{"compound": "ZnFeO(BO3)", "space_group": "Pmc2_1", "method": "HSE06", "calculated energy gap [eV]": 3.10}
{"compound": "molybdenum cobalt phosphide MoCoP2", "space_group": "P6_3/mmc", "method": "r2SCAN", "interband contribution to ε2 at 0.5 eV": 2.2, "interband contribution to ε2 at 0.75 eV": 10, "interband contribution to ε2 at 1 eV": 21, "interband contribution to ε2 at 1.25 eV": 21, "interband contribution to ε2 at 1.5 eV": 25, "interband contribution to ε2 at 2 eV": 19}